Simulation summary

Task: estimate the HSE06 result for InNi₂GeO₆ (space group P1).
Answer: calculated band gap 2.06 eV

Task: estimate the r2SCAN result for CrW₂V₂ (space group C2/m) (remark: metallic, and in good metals electrons carry most of the heat).
Answer: bulk over shear modulus 2.88, longitudinal sound speed 5.51 km/s, transverse sound speed 2.69 km/s, mean sound speed 3.02 km/s, Debye temperature 374 K and minimum lattice thermal conductivity 1.0 W/(m K)

Task: estimate the r2SCAN result for InFe₄Nb (space group F-43m).
Answer: interband ε2 (0.5 eV) 88, interband ε2 (0.75 eV) 58, interband ε2 (1 eV) 40, interband ε2 (1.25 eV) 34, interband ε2 (1.5 eV) 35 and interband ε2 (2 eV) 25

In the lab, MgS (B1, Fm-3m) shows a refractive index of 2.271 (at 589 nm). In the lab, MgS (rock-salt, Fm-3m) shows an electronic permittivity of 5.11.
Q: What does r2SCAN shifted to the HSE06 gap give for MgS (space group R3m)?
A: The refractive index at long wavelengths is 1.97, the electronic permittivity is 3.87, the refractive index at 589 nm is 2.02, the birefringence at long wavelengths is 0.005, the birefringence at 589 nm is 0.006 and the Abbe number is 25.

Task: estimate the r2SCAN+rVV10 result for La₆Ge₂AsS₃ (space group C2/m).
Answer: mean interband ε2 from 800 to 2500 nm 7.6

Q: What does r2SCAN+U+rVV10 give for K3Cu2PdBr9 (space group P-3m1)?
A: The electrons per atom (filled shells, Br 4p) is 5.5 and the band centre from the Fermi level (filled shells, Br 4p) is -2.33 eV.

Task: estimate the HSE06 result for Bi2ScO4I (space group P4/mmm).
Answer: calculated least direct gap 2.91 eV, calculated band gap with spin-orbit coupling 1.88 eV and calculated least direct gap with spin-orbit coupling 2.15 eV

Q: What does HSE06 give for Rh₃Mg₂CaO₈ (space group R3m)?
A: The calculated band gap is 0.11 eV.

Task: estimate the HSE06 result for Wadsley–Roth VNb₉O₂₅.
Answer: calculated band gap 3.51 eV

Q: What does r2SCAN give for CeTlF₅ (space group Immm)?
A: The electrons per atom (filled shells, Tl 6s) is 1.9, the band centre from the valence band top (filled shells, Tl 6s) is -1.45 eV, the electrons per atom (filled shells, Tl 6p) is 0.3, the band centre from the valence band top (filled shells, Tl 6p) is -2.86 eV, the electrons per atom (filled shells, Ce 5d) is 1.2 and the band centre from the valence band top (filled shells, Ce 5d) is -3.39 eV.

Q: What does r2SCAN give for GaCo₂Zr₂ (space group Immm)?
A: The elastic constant (C11) is 203 GPa, the elastic constant (C12) is 102 GPa, the elastic constant (C13) is 120 GPa, the elastic constant (C22) is 253 GPa, the elastic constant (C23) is 87.4 GPa and the elastic constant (C33) is 208 GPa.

Q: What does r2SCAN+rVV10 give for PaAuCsS₃ (space group Cmcm)?
A: The energy above hull is 114 meV/atom, the cohesive energy is 4.87 eV/atom, the density is 6.61 g/cm³ and the formation energy with spin-orbit coupling is -1.417 eV/atom.

Task: estimate the HSE06 result for BeTl₂F₄ (space group Pnma).
Answer: calculated band gap 5.42 eV

Task: estimate the r2SCAN+U+rVV10 shifted to the HSE06 gap result for MnSr₂Br₆ (space group P2₁/c).
Answer: refractive index at long wavelengths 1.88, electronic permittivity 3.53, refractive index at 589 nm 1.92, birefringence at long wavelengths 0.016, birefringence at 589 nm 0.017 and Abbe number 34

Task: estimate the r2SCAN result for Y3Zn3Al8 (space group Immm).
Answer: mean Bader charge (Y) 1.50 e, mean Bader charge (Zn) -0.99 e and mean Bader charge (Al) -0.19 e

Task: estimate the r2SCAN result for Mo₂V₅Ta (space group I4/mmm).
Answer: site moments (Mo) -0.07 μB